DFT (PBE) predicts that SnSiO$_{4}$ [Cmmm, orthorhombic] (-0.5% uniaxial strain along [001]) has an energy relative to the unstrained cell of 0.320 meV/atom and a uniaxial stress, positive in tension of -1.760 GPa.
DFT (PBEsol) predicts that Te$_{2}$GeO$_{6}$ [P2$_{1}$/c, monoclinic] (+1% uniaxial strain along [001]) has a lattice constant a of 5.247 Å, a lattice constant b of 6.811 Å, a lattice constant c of 9.003 Å, a density of 5.306 g/cm³, a mean distance to the nearest neighbour of 1.898 Å and a shortest distance from Ge to its first shell of neighbours of 1.892 Å.
DFT (LDA) predicts that AlNiTi [Amm2, orthorhombic] (+2% uniaxial strain along [010]) has a density of states within about 0.4 eV of the Fermi level of 1.010 states/eV per atom, a spin polarisation near the Fermi level of 5.07 %, a largest spin moment on one atom of 0.341 μB, an energy relative to the unstrained cell of 3.883 meV/atom and a uniaxial stress, positive in tension of 4.780 GPa.
DFT (r2SCAN) predicts that SnMg$_{4}$Ge [P4/mmm, tetragonal] has a calculated band gap of 0.19 eV.